Compound; Space group; Method; Remark; Enthalpy of formation [eV atom⁻¹]
Mg3Zn3SiO8; C2/m; DFT-PBEsol; -; -2.23
cubic BiAuPt6; Fm-3m, #225; WC; doubtful: it includes the strain energy of another functional's geometry; 0.00
NbRuSi; P-6m2; rMS-RPBEl; -; -0.56
tetragonal Cu3RuTi4; P4mm, #99; LAK; doubtful: it includes the strain energy of another functional's geometry; -0.13